Calculated properties

VSn4S5Se5 (space group P3m1), neutral Sn vacancy (site 3 of 4), 45-atom cell
functional: BEEF-vdW
remark: doubtful: the cells may differ in a second way, such as a distortion that only some of them made, so their differences needn't come from the stated change
maximum atom-resolved spin moment: 1.576 μ_B

Nb7Mo5 (space group Cmmm), neutral N interstitial, 24 atoms per supercell
functional: r2SCAN meta-GGA
largest displacement of a host atom: 0.327 Å